compound  space group  functional  result
Al5Sc3Y16O36  P1, No. 1  DFT-PBEsol  Sc–neighbour distance averaged over the 4 closest atoms 1.936 Å
ZnScAlSnN4  Pm  DFT-PBEsol  Sc–neighbour distance averaged over the 4 closest atoms 2.091 Å; Al–neighbour distance averaged over the 4 closest atoms 1.928 Å